| crystal | space group | functional | result |
|---|---|---|---|
| Cd3Mg2O5 | Cm, no. 8 | GGA-PBEsol | crystallographic density D_x 5.393 g/cm³; mean NN distance 2.037 angstrom; lattice parameter a 11.47 angstrom; length of lattice vector b 3.409 angstrom; c-axis length 8.443 angstrom; conventional unit-cell parameter β 119.6 deg |
| Sn3SrBa2O9 | P-3m1, no. 164 | GGA-PBE | crystallographic density D_x 6.678 g/cm³; mean NN distance 2.242 angstrom; lattice parameter a 5.871 angstrom; c-axis length 7.183 angstrom; mean separation ⟨d⟩ between barium and its 12 closest neighbors 2.944 angstrom; mean separation ⟨d⟩ between strontium and its 12 closest neighbors 2.916 angstrom |
| WMoZrN3 | Cmc21, no. 36 | r2SCAN meta-GGA | crystallographic density D_x 10.59 g/cm³; mean NN distance 2.182 angstrom; lattice parameter a 2.958 angstrom; length of lattice vector b 15.06 angstrom; c-axis length 5.817 angstrom; mean separation ⟨d⟩ between molybdenum and its 6 closest neighbors 2.224 angstrom |
| NbTaNa2O6 | C2, no. 5 | GGA-PBE | crystallographic density D_x 4.933 g/cm³; mean NN distance 2.050 angstrom; lattice parameter a 5.204 angstrom; length of lattice vector b 9.719 angstrom; c-axis length 5.649 angstrom; conventional unit-cell parameter β 101.5 deg |
| W4As4IBr3 | Pm, no. 6 | r2SCAN+D3(BJ) | crystallographic density D_x 8.833 g/cm³; mean NN distance 2.580 angstrom; lattice parameter a 6.204 angstrom; length of lattice vector b 3.322 angstrom; c-axis length 12.82 angstrom; conventional unit-cell parameter β 94.37 deg |
| Ga4Te5S | P1, no. 1 | GGA-PBE | crystallographic density D_x 4.976 g/cm³; mean NN distance 2.535 angstrom; lattice parameter a 7.263 angstrom; length of lattice vector b 7.343 angstrom; c-axis length 7.866 angstrom; mean separation ⟨d⟩ between sulfur and its 2 closest neighbors 2.393 angstrom |
| Hf2SnSiO8 | P2, no. 3 | GGA-PBE | crystallographic density D_x 7.850 g/cm³; mean NN distance 1.917 angstrom; lattice parameter a 4.714 angstrom; length of lattice vector b 5.577 angstrom; c-axis length 5.090 angstrom; conventional unit-cell parameter β 92.82 deg |
| Al2In6Sb5As3 | C2, no. 5 | GGA-PBE | crystallographic density D_x 5.089 g/cm³; mean NN distance 2.658 angstrom; lattice parameter a 9.011 angstrom; length of lattice vector b 12.71 angstrom; c-axis length 8.983 angstrom; conventional unit-cell parameter β 90.05 deg |